First-principles data

Crystal  Case  Theory  Remark  Standard deviation over sites beside voids of the formation energy (charge 0) [eV]  Standard deviation over sites beside voids of the formation energy (charge -1) [eV]  Standard deviation over sites beside voids of the formation energy (charge -2) [eV]
an interstitial O2 molecule in amorphous InGaZnO4 of low density (5.24 g/cm³)  Fermi level at the conduction band minimum, against O2 gas  DD-PBE0  a learned potential made the glass; not checked against measurements, and a related check on crystals missed; without dispersion  0.11  0.29  0.38